DFT results

[r2SCAN meta-GGA] tetragonal Cu1 Ti2 Zn1 (#123): states at the Fermi level = 0.67 per eV per atom
[r2SCAN meta-GGA] tetragonal B2 C1 Cu2 Y1 (#139): states at the Fermi level = 0.21 per eV per atom
[r2SCAN meta-GGA] Ho5Mg24 (I-43m): states at the Fermi level = 0.61 per eV per atom
[r2SCAN meta-GGA] monoclinic Ga9 Pd3 Sr1 (#12): states at the Fermi level = 0.27 per eV per atom